Computed values

compound  space group  theory  result
AuBr2Se6  P-1  r²SCAN+rVV10 shifted to the HSE06 gap  zero-frequency electronic refractive index 3.33; clamped-ion dielectric permittivity ε(∞) 11.1; RI at 589 nm 2.93; optical birefringence (λ → ∞) 1.442; birefringence value (Δn) at λ = 589 nm 0.801; direct absorption onset at α = 1 μm⁻¹ 1.04 eV
Cu4Ho3Si4  Immm  r²SCAN  principal EFG component V_zz at the Cu site -2.05 ×10²¹ V/m²; EFG asymmetry parameter η at the Cu site 0.64; absolute value of the nuclear quadrupole coupling constant of copper 10.9 MHz; highest ν_NQR(Cu) 5.82 MHz
B3FeW  Cmcm  r²SCAN  mean net atomic charge of W from Bader analysis 1.17 e; mean net atomic charge of Fe from Bader analysis 0.50 e; mean net atomic charge of B from Bader analysis -0.56 e
Al5HfMnNi  I4mm  r²SCAN  ⟨μ_spin(Mn)⟩ including induced moments 3.18 Bohr magnetons